First-principles data

HfSn₂S₄Se₂ (Cm) by LDA => energy of mixing from Sn3S4Se2 and Hf3S4Se2 in the Cm structure 56.92 meV/atom